MgPbSSe [C2/m] | PET-OMAD-S+D3(BJ) (machine-learned potential) | B$_0$ 64 GPa
trigonal Al$_2$AuCu$_9$ [P$\bar{3}$m1, no. 164] | DFT-PBEsol | B$_0$ 158 GPa
ZnCd₃SSeTe₂ [#8] | Stillinger-Weber (force field) | B$_0$ 54 GPa
Ca6Pb2NF [Fm-3m] | DFT (LDA) | B$_0$ 54 GPa
tetragonal LaRhNiGa$_2$ [I$\bar{4}$m2, no. 119] | PET-OMat-S (machine-learned potential) | B$_0$ 96 GPa
tetragonal Ti$_2$ZrN$_3$ [I4/mmm, no. 139] | PET-OMAD-S (machine-learned potential) | B$_0$ 249 GPa
orthorhombic InPS$_3$ [Immm, no. 71] | DFT-PBEsol | B$_0$ 20 GPa
ZnGa2O4 [Imma] | PET-OMat-S (machine-learned potential) | B$_0$ 170 GPa [experimental value: ZnGa2O4 (spinel, Fd-3m): bulk modulus 233 GPa]
monoclinic Mg$_3$ZnCl$_8$ [C2, no. 5] | DFT-r2SCAN (remark: doubtful: it relaxed to a cell whose proportions differ from the given one's by over 8%) | B$_0$ 7 GPa
cubic ScAgCd$_2$ [Fm$\bar{3}$m, no. 225] | DFT (LDA) | B$_0$ 99 GPa
rhombohedral RbIBr$_2$ [R$\bar{3}$m, no. 166] | PET-OMAD-S+D3(BJ) (machine-learned potential) | B$_0$ 16 GPa
NiPtTe10 [C2/m] | PET-OMat-S (machine-learned potential) | B$_0$ 26 GPa
rhombohedral Cd$_2$Be$_3$STe$_4$ [R3m, no. 160] | DFT-PBEsol | B$_0$ 55 GPa
cubic SrLaAgAl [F$\bar{4}$3m, no. 216] | DFT-HSE06 | B$_0$ 41 GPa
Mo3Rh2Pt [P4/mmm] | DFT-PBEsol | B$_0$ 300 GPa
orthorhombic Ca$_3$MnCuO$_5$ [Imm2, no. 44] | DFT-PBEsol | B$_0$ 120 GPa
rhombohedral HfNb$_2$MoO$_6$ [R3, no. 146] | PET-OMat-S (machine-learned potential) (remark: doubtful: it relaxed to a cell whose proportions differ from the given one's by over 8%) | B$_0$ 177 GPa
tetragonal V$_2$NiCu [P4/mmm, no. 123] | MACE-MPA-0 (machine-learned potential) | B$_0$ 155 GPa
tetragonal BaMg$_2$P$_2$ [I4/mmm, no. 139] | DFT-PBEsol | B$_0$ 49 GPa
orthorhombic Ti$_2$NbAl$_9$ [Fmmm, no. 69] | PET-MAD-S 1.6 (machine-learned potential) | B$_0$ 106 GPa
triclinic Mo$_8$FeW [P$\bar{1}$, no. 2] | DFT-PBEsol (remark: not the ground state) | B$_0$ 271 GPa
Y2Pt2Ni [Immm] | DFT-PBEsol | B$_0$ 133 GPa
rhombohedral CaIrGe$_2$ [R$\bar{3}$m, no. 166] | DFT-PBEsol | B$_0$ 87 GPa
cubic Fr$_2$TlInBr$_6$ [Fm$\bar{3}$m, no. 225] | PET-MAD-S 1.6+D3(BJ) (machine-learned potential) | B$_0$ 21 GPa
tetragonal K$_2$CaCdSb$_2$ [P$\bar{4}$m2, no. 115] | DFT-PBEsol | B$_0$ 23 GPa
monoclinic BeCu$_2$GeSe$_3$S [Cm, no. 8] | DFT-PBEsol | B$_0$ 77 GPa
monoclinic Tl$_2$PbI$_3$Cl [Cm, no. 8] | DFT-PBEsol | B$_0$ 11 GPa
tetragonal CdPbP$_2$ [I$\bar{4}$2d, no. 122] | DFT (LDA) | B$_0$ 62 GPa
tetragonal NaLi$_3$Te$_2$ [P$\bar{4}$m2, no. 115] | PBEsol+D3 | B$_0$ 26 GPa
trigonal CaLaIrCu [P3m1, no. 156] | DFT-PBEsol | B$_0$ 72 GPa
trigonal W$_2$Ti$_2$S$_7$Se [P3m1, no. 156] | rVV10 | B$_0$ 52 GPa
tetragonal AgRuAu$_2$ [I$\bar{4}$m2, no. 119] | DFT-HSE06 | B$_0$ 140 GPa